Calculations on the gas-phase dissociation Si(nPr)(OMe)2 → Si(OMe)2 + nPr with B2GP-PLYP-D3(BJ)//ωB97X-D3(BJ) (remark: not checked against measurements) yield a dissociation energy at 0 K of 1.54 eV.
Calculations on the gas-phase dissociation AlHCl2 → AlHCl + Cl with ωB97M-V//ωB97X-D3(BJ) (remark: not checked against measurements) yield a dissociation energy at 0 K of 5.12 eV.
Calculations on the gas-phase bond fission of TiOCl yielding TiO + Cl with ωB97M-V//ωB97X-D3(BJ) (remark: not checked against measurements) yield a dissociation energy at 0 K of 4.70 eV.
Calculations on cleavage of the GaH2–OH bond in gas-phase GaH2(OH) with PBE0-D3(BJ)//ωB97X-D3(BJ) (remark: not checked against measurements) yield a dissociation energy at 0 K of 4.44 eV.